Computed values

Task: estimate the DFT-r2SCAN result for zinc-blende SiC (3C, F-43m) with 6.25% Be substitution on the Si sublattice (3.0×10²¹ dopants/cm³) (ordered neutral dopants, r2SCAN lattice parameters of the pristine host, site symmetry -43m, spin-orbit coupling neglected) (remark: not checked against measurements; another form is close in energy, and other methods may prefer it).
Answer: magnetic moment per dopant atom 0.24 μ_B, μ(Be) 0.01 μ_B and contribution of Be's neighbours to the magnetic moment 0.09 μ_B

Q: What does RPBE//r2SCAN+rVV10 give for the reaction O-SiHCl2* + O3 → O-SiCl2(OOOH)* (oxidant's insertion; following O-H* + SiHCl3 → O-SiHCl2* + HCl; the grafted Si is bonded to one O of the surface) on α-cristobalite SiO2(101) with single silanols (one OH per surface Si) at 4.9 per nm² (surface supercell of 1.63 nm²) (remark: not checked against measurements; its electronic state is in doubt; one determinant describes ozone poorly)?
A: The activation energy from the adsorbed state is 0.33 eV, the energy of the transition state above the separated reactants is 0.48 eV, the activation energy for the back reaction is 3.20 eV and the energetic span δE, max(E_j − E_i) with state j after state i is 0.48 eV.